Calculated properties

Within GGA-PBEsol, interstitial oxygen at the asymmetric 48.9° Σ51 boundary (1 -4 0)/(-10 -2 7) in body-centred cubic molybdenum (number 102 of 121 candidate sites, most stable first, ranked by a machine-learned force field, solute areal density 0.81 nm⁻²) (remark: not checked against measurements) is found to have a binding energy relative to the solute's most stable bulk Mo site, negative when bound of -0.51 eV.